Computed values

tantalum disilicide (TaSi2) (I4/mmm, no. 139) by MACE-MPA-0 (machine-learned potential) => structural energy difference relative to the Fddd form 65.95 meV per atom
ZrSiC2 (P63mc) by PET-OMAD-S (machine-learned potential) => min. optical phonon freq. at Γ (imag. as negative) 31.60 1/cm
3R-MoSSe (R3m, no. 160) by RPBE (remark: doubtful: it includes the strain energy of another functional's geometry) => ΔHf -0.66 eV per atom
Ta4VC5 (R-3m, no. 166) by PBE (remark: doubtful: it includes the strain energy of another functional's geometry) => ΔHf -0.58 eV per atom
NaInSTe (I212121, no. 24) by PBEsol => ΔHf -0.68 eV per atom
InSc3N4 (Pmm2), +3% biaxial strain in the (001) plane, other dimensions held by HSE06 => computed electronic band gap 2.19 eV
L10 iron platinum by PBE (remark: without LO-TO splitting) => ω_max(Γ) 234 1/cm
ZnO (F-43m) by GW (G0W0 from PBE) => computed electronic band gap 1.52 eV [experimental value: band gap = 3.27 eV (zinc blende)]